Calculated properties

* α-Al2O3 (R-3c), C on Al's site next to Cl on O's site, charge 0: r²SCAN (remark: such values missed their lab check) O 1s BE(defective) − BE(pristine), initial state only, single atom, higher-valued of 2 kinds of site at 2.9 Å from the defect centre 0.17 eV, O 1s E_B(defective) − E_B(pristine) in the initial-state picture for an atom 3.3 Å from the defect centre 0.06 eV
* bare θ-TaN(0001), ending in Ta, ordered monolayer of the carboxylic acid C9H18O2 (R-COOH → RCOO* + ½ H2, R = octyl), 4.48 molecules per nm², 1 per cell: r²SCAN+rVV10 on rev-vdW-DF2 geometries (remark: not checked against measurements; the uncoated surface has a lower, rebuilt form; a carboxylate has bent over, and binds through its carbon too) energy change per molecule on reaction of the gas with the uncoated surface (negative if energy is released) -3.96 eV
* a-HfOF2, reaction HfI* + F* + HI(g) → HfI2* + HF(g) at a top Hf atom (originally bonded to 6 F), 1.39 nm² cell: r²SCAN+rVV10 (remark: not checked against measurements; a state may be metastable; one site of one small amorphous model) ΔE_rxn for the ligand-uptake step 0.41 eV
* Si(111), with one OH on each top Si atom, reaction O-H* + Ti(NMe2)4 → O-Ti(NMe2)3* + HNMe2 (first ligand exchange), 1.15 nm² cell: rev-vdW-DF2//r²SCAN+rVV10 (remark: not checked against measurements) reactant adsorption energy (negative if bound) -0.78 eV, E(separated products) − E(separated reactants) -1.26 eV, reaction energy at the best site found, after byproduct desorption and relative to the separated reactants -1.36 eV, reaction energy from isolated reactants to adsorbed products (before desorption) -1.74 eV, energy change on desorption of the product molecule (adsorbed → gas) 0.49 eV
* amorphous 1:4:1 indium-gallium-zinc oxide, O atom (bonded to 1 In and 2 Ga; 2.71 Å from the defect) at interstitial H (charge -1; as H on metal; nearest metals In at 1.8 Å, In at 3.0 Å, Ga at 3.1 Å, Ga at 3.2 Å and Ga at 3.2 Å): r²SCAN (remark: not checked against measurements; a learned potential made the glass; usually not the lowest form at this charge; includes a lasting rearrangement of the glass; without the cell's charged background, about 0.2 eV higher per unit of positive charge; with the core hole its sign may differ) initial-state chemical shift of the O 1s binding energy from its mean in the defect-free film 0.39 eV, O 1s binding energy shift in the initial-state approximation, relative to the same atom without the defect -0.07 eV
* bare monoclinic ZrO2(-111), reaction Zr(NMe2)4 → Zr(NMe2)3* + NMe2* (dissociative adsorption), 1.33 nm² cell: rev-vdW-DF2//r²SCAN+rVV10 (remark: r2SCAN+rVV10 missed its lab check on barriers; a higher saddle may lie on the way; a lower path may exist; other bonds change too; the saddle covers only a later part of the step) forward barrier from the adsorbed state 0.99 eV, transition state energy E_TS referenced to the non-interacting reactants -2.19 eV
* first intermediate on the water route, promoted by NH3, for aqueous cleavage of the Si–Ge bond of SiH(GeH3)(OH)–GeH3 (cluster model of SiGe), 3 further explicit waters, etchant at 1 mol/L, associative path; at this point: adduct: B3LYP-D4/C-PCM d(Si–Ge) for the bond to the leaving group 2.610 Å
* [Sr(C2HO4)(H2O)6]⁺(aq) = [Sr(C2O4)(H2O)6](aq) + H⁺(aq), ligand, in any protonation state: oxalate: LC-ωPBE-D3(BJ)/SMD//B3LYP-D4 with no outer waters and a literature proton hydration energy (remark: the same calculation in ωB97M-V/SMD missed its lab check; the method's mean absolute error on like measurements is 4.1 log units) pK_a at 25 °C 6.0
* (101) face of alpha-cristobalite SiO2 with 2.4 O-bound trimethylsilyl groups and 2.4 OH groups per square nanometre, O atom (in a molecule with no bond to the surface; bonded to C; accepting an H bond from O) of intact adsorbed CF3COOH, coverage 0.61 per nm²: HSE06 ΔSCF on r²SCAN+rVV10 geometries (remark: its lab check passed, but had no case like this; one of several forms of this termination; at best metastable, as a reacted form is lower) BE(O 1s) relative to E_vac of the surface prior to adsorption (single-line experimental calibration) 537.97 eV, XPS chemical shift of O 1s from the substrate component 0.74 eV
* acac-covered Rh(100), 1.16 nm² cell, acac: acetylacetonate: rev-vdW-DF2 electron work function at a surface coverage of 0.9 nm⁻² 4.83 eV, average Bader charge per adsorbate at a coverage of 0.9 nm⁻² -0.68 e, electron work function at a surface coverage of 1.7 nm⁻² 4.52 eV, average Bader charge per adsorbate at a coverage of 1.7 nm⁻² -0.71 e, electron work function at a surface coverage of 2.6 nm⁻² 3.95 eV, average Bader charge per adsorbate at a coverage of 2.6 nm⁻² -0.75 e
* dissociation of adsorbed CH3C(CH2)CH3 into adsorbed CH3C(CH2)CH2 and H on the Al/Ru-terminated RuAl(110) surface: harmonic transition-state theory on rev-vdW-DF2 (remark: this method missed its lab check on barriers) log10 k_f(200 °C) in s⁻¹ 10.1, log10 k_f(300 °C) in s⁻¹ 10.6, log10 k_f(400 °C) in s⁻¹ 11.0, lg(k_rev/s⁻¹) at 300 °C, site-normalised, unit coverages 5.6, common logarithm of the reaction probability per molecule striking the surface from the gas at 300 °C 0.0
* amorphous 1:3:6 indium-gallium-zinc oxide, Ga atom (bonded to 5 O; 3.47 Å from the defect) at an O vacancy holding two H (charge +2; as one H on metal and a hydroxyl; the missing O was bonded to 4 Zn; nearest metals Zn at 1.8 Å, Zn at 2.1 Å, Zn at 2.7 Å, Zn at 2.9 Å and Ga at 3.5 Å): r²SCAN (remark: such values missed their lab check; a learned potential made the glass) gallium-71 quadrupolar coupling C_Q 9.1 MHz, EFG tensor asymmetry 0.81